DFT results

harmonic transition-state theory on RPBE//rev-vdW-DF2 run on elementary step cyclo[CH₂CH₂CH₂CH₂CH₂CH₂]* → cyclo[CH₂CH₂CH₂CH₂CH₂CH]* + H* on the Co(0001) surface (remark: the reactant is unbound in this method, so this means little) finished: log10 of the rate constant of the forward reaction in s⁻¹ at 200 °C = 1.0, log10 of the rate constant of the forward reaction in s⁻¹ at 300 °C = 3.0, log10 of the rate constant of the forward reaction in s⁻¹ at 400 °C = 4.4
ωB97M-V//ωB97X-D3(BJ) run on O⁻ production by DEA to gas-phase OsO₃ with OsO₂ as the neutral fragment (remark: not checked against measurements) finished: thermochemical threshold at 0 K = 4.51 eV
DFT-PBEsol run on zinc blende AlN with Si on 12.5% of the cation sites and compensating vacancies on 4.17% of the cation sites, stress-free, one quasi-random Al40Si6N48 cell (remark: not checked against measurements) finished: energy above the wurtzite phase = 47.1 meV per formula unit
DFT-r2SCAN run on titanium monosilicide (space group Pnma), V_Si–O complex, O adjacent to 5 Ti finished: closest O-Ti contact = 1.89 Å, distance from O to the nearest ideal Si lattice site (vacant) = 0.80 Å
RPBE run on Mn substituting for Ni at the (011) twin boundary in MnP-type NiSi, one solute atom per 0.66 nm² (remark: not checked against measurements) finished: Rice-Wang embrittlement energy per solute atom, signed negative for embrittlers and positive for cohesion enhancers, solute at its lowest-energy site on either fracture surface = 0.33 eV
LDA on r2SCAN+rVV10 geometries run on (011) wall between head-to-tail 90° domains in the polar o-phase (Pca21) of HfO₂, a twin that exchanges b and c, by the operation (a,c,b) (remark: not checked against measurements) finished: domain wall formation energy (DWE) = 348.1 mJ/m², barrier to translate the whole wall by one step with each O remaining in its original cation tetrahedron = 19.6 mJ/m²
transition-state theory on r2SCAN+rVV10 (no better than guessing on published processes) run on a-MoO₃ vs. a-SiO₂ substrate pair (the former modeling Mo native oxide with 4.1 OH/nm², the latter with 4.1 OH/nm²), initial uptake of tricarbonyl(trimethylenemethane)ruthenium after the inhibitor (dimethylamino)trimethylsilane (100 Pa; a full layer wherever it stays), precursor gas at 10 Pa (remark: this method missed its lab check on sticking probabilities; first steps on ideal surfaces, not a film's selectivity; one patch of a glass that a learned potential made; the limits are for a further step that takes 1 s or no time; the reference surface relaxed to a lower form; the slab has a lower form; this approach missed its lab check on selectivity; uptake on SiO2 is rough; uptake on oxidised Mo is rough) finished: lower-bound estimate of the decadic logarithm of the uptake-rate ratio of oxidised Mo to SiO₂ at 150 °C = 16.3, upper limit of the base-10 logarithm of the uptake rate on oxidised molybdenum relative to SiO₂ at 150 °C = 19.9
optB88-vdW//r2SCAN+rVV10 run on clean TiN(100), reaction Mo(PhEt)2 → Mo(PhEt)* + PhEt* (Mo(PhEt)2 = bis(ethylbenzene)molybdenum) at a full inhibitor layer of acetylacetone (enol) (bound by Hacac → C5H7O2* + ½ H2; 3.4 per nm²), less one molecule per cell,, A = 1.78 nm² per cell (remark: not checked against measurements; from a constrained structure, not a true saddle) finished: energy of the transition state with respect to the separated reactants = 4.54 eV, ΔETS, inhibited minus uninhibited surface, each at its best site = 4.70 eV
binary-encounter-Bethe (BEB) theory on Hartree-Fock orbitals with an ωB97M-V threshold run on gaseous CF3, name: trifluoromethyl radical (remark: not checked against measurements) finished: rate coefficient for ionization by electron impact (Maxwell–Boltzmann distribution, k_BT_e = 2 eV) = 1.9e-17 m³/s, rate coefficient for ionization by electron impact (Maxwell–Boltzmann distribution, k_BT_e = 3 eV) = 1.9e-16 m³/s, rate coefficient for ionization by electron impact (Maxwell–Boltzmann distribution, k_BT_e = 5 eV) = 1.8e-15 m³/s, rate coefficient for ionization by electron impact (Maxwell–Boltzmann distribution, k_BT_e = 10 eV) = 1.5e-14 m³/s
r2SCAN+rVV10 on rescaled PBEsol geometries run on RuAl (space group Pm-3m), step along [1-10] on the (110) surface, unreconstructed, one layer high, from the vicinal (2 2 -1) surface with terraces 6.0 Å wide, lowest-energy edge termination in PBEsol at midway chemical potentials, whose least coordinated atom is Al with 7 neighbours, with 0.5 more Al atoms per period than the crystal and its terraces would have (remark: this method missed its lab check) finished: step-edge formation energy per repeat (Δμ at the centre of the window between the elemental limits) = 244 meV, E_step per unit length (μ midway between the pure-element limits) = 57.9 meV/Å, step formation energy per period in the Ru-rich limit (μ_Ru of pure Ru) = 594 meV, step formation energy per period in the Al-rich limit (μ_Al of pure Al) = -106 meV
rev-vdW-DF2//r2SCAN+rVV10 run on Nb(110) with a terrace Cl density of 3.3 per nm², etch step *NbOCl + *Cl → NbOCl2(g) (the Nb is an adatom, and takes Cl from the terrace), surface area of 1.23 nm² per cell (remark: not checked against measurements) finished: ΔE_rxn (to adsorbed products) = 0.49 eV, ΔE_rxn with the product adsorbed in its lowest-energy form found = 0.34 eV
rev-vdW-DF2 run on atomic H on the Si-terminated MnP-type RhSi(011) surface, axes b < a < c, 1.3 H atoms/nm², most stable site (remark: this method missed its lab check on pure metals) finished: ΔE_H = E(H*) − E(*) − ½ E(H₂, gas) = -0.28 eV